Calculated properties

1. Ga₇P₃Sb₄ (space group Imm2, No. 44): PBE calculated band gap 0.00 eV
2. In2GaSb2P (space group Cm): TPSS calculated band gap 0.00 eV